DFT results

| formula | system | functional | remark | vacuum level (VL) offset of the +P face with respect to the −P face [eV] |
|---|---|---|---|---|
| freestanding (001)-oriented HfO2 thin film 6 cation layers thick, cut from the ferroelectric orthorhombic Pca2_1 phase | polar axis: c, cell area: 26 Å², HF uptake: 2 per face per cell, face labels: as-cut polarization | LDA on r2SCAN+rVV10 geometries | not checked against measurements; the film left that phase as it relaxed, and what it became depends on the search; sensitive to the arrangement of H | 0.35 |
| a free-standing (001) film of 6 cation layers cut from polar orthorhombic (Pca21) Hf0.5Zr0.5O2 | polar axis c, Hf and Zr in alternate planes, with 4 H2O taken up on each face and 1 × (H⁺ taken off on the positive face and H⁺ added on the negative face) per 26 Å² cell | PBEsol on r2SCAN+rVV10 geometries | not checked against measurements; some molecules are loosely bound and turn easily; sensitive to the arrangement of H | -0.17 |
| freestanding (001)-oriented ZrO2 thin film 4 cation layers thick, cut from the ferroelectric orthorhombic Pca2_1 phase | c as polar axis, positive polar surface functionalized with OH⁻ and negative one with H⁺, areal density 1 per 27 Å² each | r2SCAN on r2SCAN+rVV10 geometries | not checked against measurements; sensitive to the arrangement of H | -0.07 |